Q: What does rev-vdW-DF2 give for the CH3Cl adsorbate on Rh(211)?
A: The ZPE change on adsorption is 0.02 eV, the net Bader charge of the adsorbate is 0.07 e, the work-function difference between the surface with and without the adsorbate, one adsorbate per 1.07 nm² is -0.77 eV and the maximum harmonic vibrational wavenumber of the adsorbate is 3100 cm⁻¹.

Q: What does RPBE ΔSCF on r²SCAN+rVV10 geometries give for a surface Si atom (bonded to 4 Ni and Si, and to F of the adsorbate; 0.1 Å above the adsorbate-free surface's top heavy atom; one of 2 alike) beside intact adsorbed MoF6 on bare Pnma-NiSi(010) (shortest cell edge along b) (surface coverage 0.89 nm⁻²) (remark: its lab check passed, but had no case like this; the thin slab distorts; the surface is metastable, as it has a lower form; partly dissociated, with a bond stretched by over 18%; at best metastable, as a reacted form is lower)?
A: The Si 2p3/2 XPS peak position on a Fermi-referenced binding-energy scale calibrated with one measured line is 100.24 eV and the EB(Si 2p3/2) − EB(substrate Si 2p3/2) is 0.56 eV.

Task: estimate the PBEsol on r²SCAN+rVV10 geometries result for I41/amd TiO2 (anatase) as a freestanding (100) slab 8 cation layers thick (2×1 in-plane cell, uptake of 4 HF per face per 72 Å²) (remark: not checked against measurements).
Answer: surface energy σ (mean of both faces, relative to the crystal and free HF at 0 K) -0.44 J/m^2 and average adsorption energy E_ads per HF molecule, referenced to the clean slab (negative if favourable) -1.276 eV

Q: What does optB88-vdW//rev-vdW-DF2 give for the reaction of adsorbed MoOCl4 with adsorbed Zn to give adsorbed MoOCl3 and adsorbed ZnCl on Mo(110) pre-covered with 14.3 Zn atoms per nm² (slab area 1.12 × 10⁻¹⁴ cm² per cell) (remark: the same calculation in rev-vdW-DF2 missed its lab check on clean surfaces' barriers; the barrier may be too low, as DFT didn't follow the whole path; DFT didn't follow the whole path)?
A: The energy barrier measured from the isolated adsorbed reactants is 0.14 eV.

Task: estimate the scalar-relativistic CCSD(T) result for the zirconium–platinum neutral-atom pair in isolation (lowest electronic state found, relative to the separated-atom limit) (remark: not checked against measurements; lacks spin-orbit coupling, which matters here).
Answer: two-body interaction energy at 1.1 Å separation 145.6 eV, two-body interaction energy at 1.2 Å separation 88.99 eV, two-body interaction energy at 1.3 Å separation 53.93 eV, two-body interaction energy at 1.4 Å separation 31.80 eV, two-body interaction energy at 1.5 Å separation 17.72 eV and two-body interaction energy at 1.6 Å separation 8.684 eV

Q: What does rev-vdW-DF2 give for atomic C on the Si-terminated C54-TiSi2(111) surface (axes a < b < c, 1.5 C atoms/nm², most stable site) (remark: the clean surface is partly reconstructed; a host atom moved far off its site)?
A: The lowest of the three vibrational frequencies of C (host atoms fixed) is 379 cm⁻¹, the frequency ν of the second stiffest of the three localized C modes with the host held fixed is 553 cm⁻¹ and the largest of the three carbon vibration frequencies in the rigid-lattice approximation is 713 cm⁻¹.

Task: estimate the rev-vdW-DF2 result for an ordered monolayer of the phosphonic acid C6H7O3P (R-PO(OH)2 → RPO3* + H2, R = phenyl) on Ru(0001) (clean surface) (coverage 4.54 molecules nm⁻², 2 per surface cell) (remark: not checked against measurements).
Answer: reaction energy per molecule relative to the uncoated surface and gas-phase molecules (negative = favorable) -2.27 eV, areal reaction energy ΔE/A (uncoated surface and gas as reference, ΔE < 0 favorable) -10.3 eV/nm² and WF of the uncoated surface 5.33 eV

Task: estimate the r²SCAN+rVV10 result for an M-phase (P21/c) ZrO2 (001) film with 5 layers of metal ions and vacuum on both sides (zero adsorbate coverage) (remark: this method missed its lab check).
Answer: (d_1,2 − d_bulk)/d_bulk for cation planes numbered from the surface (mean over both sides of the slab) 1.8 % and (d_2,3 − d_bulk)/d_bulk for cation planes numbered from the surface (mean over both sides of the slab) 1.7 %

Q: What does LAK + Boltzmann transport with a constant mean free path give for rhombohedral Li2Si (R-3m) (r2SCAN-relaxed structure) (remark: the same calculation in r2SCAN missed its lab check; so anisotropic that a polycrystal's value can lie far from the mean)?
A: The apparent carrier concentration from the magnitude of the mean Hall coefficient at 295 K is 1.90 ×10²² cm⁻³ and the Hall mobility μH at 295 K per nanometer of mean free path is 1.41 cm2/V·s.

Task: estimate the r²SCAN-D4//ωB97X-D3(BJ) result for gaseous SnH3Cl (name: chlorotrihydridotin) (remark: not checked against measurements).
Answer: IE_v 10.73 eV, adiabatic ionisation potential (AIP) 10.44 eV, EA (adiabatic) 0.69 eV and vertical detachment energy of the anion 2.22 eV

Task: estimate the ωB97M-V/SMD//B3LYP-D4 result for Si–C bond cleavage in Si(CH2SiH3)2(OH)-CH2SiH3 (SiC or SiCO cluster model) via acid hydrolysis with H3O⁺ in water (reactants plus 3 explicit H2O, etchant conc. 1 M, dissociative mechanism) (remark: this method missed its lab check; probably too high, as the hydronium must stay beside the bond).
Answer: gas-phase electronic contribution to the activation free energy at 25 °C 45.9 kJ/mol, continuum solvation correction ΔΔG_solv to the free-energy barrier at 25 °C 48.5 kJ/mol, ΔZPVE term in ΔG‡ (25 °C) 3.3 kJ/mol, thermal enthalpy contribution to ΔG‡ at 25 °C -3.5 kJ/mol and activation entropy term −TΔS‡ at 25 °C 62.1 kJ/mol

Q: What does r²SCAN+rVV10 give for MoO2Cl2 adsorbed on a full inhibitor layer of pyridine (bound by pyridine → C5H4N* + ½ H2; 4.7 per nm²) on bare (111) face of copper (1.48 nm² of surface per supercell) (remark: the adsorbed precursor is ionized, so this holds only at about one per cell)?
A: The nearest-neighbor distance from the molecule's Mo to inhibitor H is 2.90 Å, the height of the precursor Mo atom above the topmost heavy atom of the undisturbed layer is 2.3 Å and the sum of the Bader net atomic charges over the adsorbed molecule is -0.72 e.

Q: What does G₀W₀@r²SCAN + r²SCAN relaxation energies give for interstitial C in tetragonal HfSiO4 (hafnium silicate) (I4_1/amd) (remark: a lower state may be missing; the host's gap may be too narrow; not converged with the cell's size; not checked against measurements)?
A: The (2+/0) charge transition level above the VBM is 3.87 eV, the (0/-) charge transition level above the VBM is 4.59 eV and the (-/2-) charge transition level above the VBM is 5.12 eV.

Q: What does harmonic transition-state theory on r²SCAN+rVV10//rev-vdW-DF2 give for the surface reaction AlH(N(CH3)3)(ads) → Al(N(CH3)3)(ads) + H(ads) on NiAl(110) with Al/Ni termination (remark: the same calculation in rev-vdW-DF2 missed its lab check on barriers)?
A: The log10 k_fwd (s⁻¹) at 200 °C is 12.0, the log10 k_fwd (s⁻¹) at 300 °C is 12.2, the log10 k_fwd (s⁻¹) at 400 °C is 12.4 and the log10 of the reverse rate coefficient in s⁻¹ per surface site at 300 °C, for unit coverages of the reacting species is 10.8.

Q: What does CCSD(T)//ωB97X-D3(BJ) give for the bimolecular gas-phase exchange SiCl4 + SiH(CH3)3 → SiHCl3 + SiCl(CH3)3 (remark: not checked against measurements)?
A: The enthalpy change from reactants to products at 298 K is -27.6 kJ/mol.

Task: estimate the r²SCAN+rVV10 result for the reaction Si-O + H2O → Si-OH + H-O of one molecule with one Si-O bond in CaMgSi2O6 (amorphous) (at one 1.91 Å bond selected for low product energy, attacked Si coordinated by 5 O, leaving O by 2 Si and 1 Mg, its other bonds at 93° and 138° to the breaking bond) (remark: barely checked against measurements; a learned potential made the glass; other bonds change too; probably about 0.2 eV too low, to judge by coupled cluster on molecules; the search is unsure in glasses with a metal; the highest of 2 saddles; includes the molecule's move from another atom, where it may react more easily).
Answer: energy barrier relative to the most stable pre-reaction complex at the bond 1.00 eV